Computed values

crystal, space group, case, method, remark, result
Ba₂CaUO₆, C2/m, "substitutional Nb impurity at the U site, growth conditions giving the lowest defect formation energy", r2SCAN with HSE06 band edges, -, formation energy at the VBM for charge state 0 1.01 eV; formation energy at the VBM for charge state -1 2.03 eV
amorphous Sr₀.₉Al₀.₁O₁.₀₅–GaN interface, -, -, r2SCAN with hybrid band edges, a learned potential made the glass; this method missed its lab check, valence-edge offset (barrier for holes from GaN into Sr₀.₉Al₀.₁O₁.₀₅) 0.024 eV
LaIrGe, I4₁md, -, r2SCAN, -, rms atomic displacement of lanthanum per Cartesian direction at 0 K 0.039 Å; rms atomic displacement of iridium per Cartesian direction at 0 K 0.034 Å; rms atomic displacement of germanium per Cartesian direction at 0 K 0.041 Å
Be₂Ge₂As₃P, C2, -, r2SCAN, -, rms atomic displacement of beryllium per Cartesian direction at 0 K 0.066 Å; rms atomic displacement of germanium per Cartesian direction at 0 K 0.039 Å; rms atomic displacement of arsenic per Cartesian direction at 0 K 0.039 Å; rms atomic displacement of phosphorus per Cartesian direction at 0 K 0.047 Å
Ti₆ZnSn, P6̄m2, -, r2SCAN, -, θCW -405 K
CsFe₂S₃, Cmcm, "Fe 2p, reference: LaFePO, in space group 129", r2SCAN, -, binding energy relative to the valence band maximum 707.81 eV; ΔBE 1.01 eV; core-level shift due to final-state effects 0.50 eV
VNiB3, Cmcm, -, r2SCAN with spin–orbit coupling, -, MAE/V 0.0049 MJ/m³; MAE 0.0012 meV per magnetic atom
Rb₂AuTaS₄, Fddd, -, r2SCAN+rVV10, -, principal component of the electric field gradient at the gold site -15.4 ×10²¹ V/m²; EFG asymmetry parameter η at the Au site 0.21